Task: estimate the SCAN result for zinc-blende SiGe in F-43m.
Answer: relative energy E_rel (reference: Cm structure) 14.15 meV/atom

Task: estimate the GFN1-xTB (tight binding) result for 2H-SiC in P63mc (started as wurtzite).
Answer: relative energy E_rel (reference: Cm structure) -483.2 meV/atom